DFT results

HSE06-D3(BJ)//r2SCAN+rVV10 gives the reaction O-SiH2Me* + H2O → O-SiHMe(OH)* + H2 (co-reactant's ligand exchange; following O-H* + SiH3Me → O-SiH2Me* + H2; the grafted Si is bonded to one O of the surface) on a-SiO2 at a surface coverage of 4.1 OH/nm² (slab area 1.45 nm² per cell) (remark: not checked against measurements; one patch of a glass that a learned potential made) an adsorption energy before reaction (negative if bound) of -0.63 eV, a reaction energy (from the separated reactants to the separated products) of -1.12 eV, a reaction energy (from the separated reactants to the separated products, at the best site found) of -1.21 eV, a reaction energy (from the separated reactants to the adsorbed products, before desorption) of -1.17 eV and a desorption energy of the gaseous product of 0.05 eV.